Formula	Space group	System	Functional	Remark	Result
a regular O atom near the interface of amorphous Al2O3 on amorphous InGa3Zn2O8	-	1.2 Å into the amorphous Al2O3 from interface 2, total charge +1, reaction: O-H → H on another O, sought towards the channel's middle	HSE	one path at one site in one model; not checked against measurements	barrier for the forward reaction 0.90 eV
LaPdSb	P63/mmc	r2SCAN lattice parameters and atomic positions	GGA-PBEsol	without dispersion, so weakly bound layers or chains may lie too far apart	⟨v_F⟩ 3.33 ×10⁵ m/s
bare Cu(111) versus methylated amorphous SiO2 (a model of SiOCH), with 2.8 Si-CH3 and 1.4 OH per nm²	-	initial uptake of bis(ethylcyclopentadienyl)ruthenium after the inhibitor pyrrole (100 Pa; a full layer wherever it stays), precursor at 10 Pa	transition-state theory on optB88-vdW//r2SCAN+rVV10 (no better than guessing on published processes)	r2SCAN+rVV10 missed its lab check on sticking probabilities; first steps on ideal surfaces, not a film's selectivity; one patch of a glass that a learned potential made; the limits are for a further step that takes 1 s or no time; the slab may have a lower form; this approach missed its lab check on selectivity; uptake on Cu(111) is rough; uptake on SiOCH may be too high	lower bound on the uptake rate on Cu(111) relative to that on SiOCH at 150 °C, as log10 9.4; lower bound on the uptake rate on Cu(111) relative to that on SiOCH at 250 °C, as log10 9.8; lower bound on the uptake rate on Cu(111) relative to that on SiOCH at 350 °C, as log10 7.6; upper limit of the common logarithm of the uptake rate on Cu(111) divided by that on SiOCH, 150 °C 18.1; upper limit of the common logarithm of the uptake rate on Cu(111) divided by that on SiOCH, 250 °C 13.2; upper limit of the common logarithm of the uptake rate on Cu(111) divided by that on SiOCH, 350 °C 10.4
MoI4	Cmc21	-	rev-vdW-DF2	not checked against measurements; open d shells are described poorly without a U	harmonic-phonon reaction enthalpy for formation from solid Mo and I2 gas (298 K, 1 bar) -0.466 eV/atom